Calculated properties

[r2SCAN+D3(BJ)] monoclinic CsRb2NbSe3Te (Cm) (remark: doubtful: the cell and its end members may not have kept one structure): energy relative to the composition-weighted average of Rb3NbSe3Te and Cs3NbSe3Te in their R3m forms = -0.011 meV atom⁻¹